dissociative electron attachment to gas-phase Fe(CO)2(NO) producing Fe(CO)2⁻ and NO
functional: CCSD(T)//ωB97X-D3(BJ)
remark: not checked against measurements; some of this molecule's thresholds have a large triples correction; a ground state's spin is unsure
E_th (thermochemical, 0 K): 1.19 eV

gas-phase dissociative ionization e⁻ + CoCp(NCMe) → Co(NCMe) + Cp⁺ + 2 e⁻, NCMe: acetonitrile
functional: PBE0-D3(BJ)//ωB97X-D3(BJ)
remark: not checked against measurements; a ground state's spin is unsure
E_th (thermochemical, 0 K): 12.03 eV

gas-phase channel e⁻ + TiCl4·C4H8O → TiCl4 + C4H8O•⁺ + 2 e⁻, thf: tetrahydrofuran
functional: ωB97M-V//ωB97X-D3(BJ)
remark: not checked against measurements
E_th (thermochemical, 0 K): 9.84 eV

gas-phase DI process e⁻ + AsCl2(NiPr2) → 2e⁻ + AsCl2⁺ + NiPr2
functional: B2GP-PLYP-D3(BJ)//ωB97X-D3(BJ)
remark: not checked against measurements
E_th (thermochemical, 0 K): 11.21 eV

the gas-phase dissociative electron attachment e⁻ + Se(NEt2)(OH) → Se(OH) + NEt2⁻
functional: CCSD(T)//ωB97X-D3(BJ)
remark: not checked against measurements
E_th (thermochemical, 0 K): 1.57 eV

the gas-phase dissociative electron attachment e⁻ + Nb(O)H(OiPr)2 → NbO(OiPr)2⁻ + H
functional: ωB97M-V//ωB97X-D3(BJ)
remark: not checked against measurements
E_th (thermochemical, 0 K): 2.24 eV

gas-phase ion-pair formation e⁻ + AsMe2(NHtBu) → AsMe2⁻ + NHtBu⁺ (rearranged) + e⁻
functional: CCSD(T)//ωB97X-D3(BJ)
remark: not checked against measurements
E_th (thermochemical, 0 K): 7.10 eV

gas-phase dissociative ionization e⁻ + MgCp(SiMe3) → MgCp + SiMe3⁺ + 2 e⁻
functional: r2SCAN-D4//ωB97X-D3(BJ)
remark: not checked against measurements
E_th (thermochemical, 0 K): 8.51 eV